The reaction Si-H* + Si2Cl6 → Si-Cl* + SiH(SiCl3)Cl2 (ligand's swap with surface hydrogen; SiCl3 = trichlorosilyl) on Si(100)-(2×1), with one H on each dimer atom (1.18 nm² cell) was studied in RPBE//r²SCAN+rVV10 (remark: not checked against measurements), where its E_ads before reaction (negative = bound) equals 0.56 eV, its reaction energy with reactants and products at infinite separation equals 0.03 eV, its ΔE_rxn from separated reactants to products still adsorbed on the surface equals 0.31 eV and its desorption energy of the gaseous byproduct equals -0.27 eV.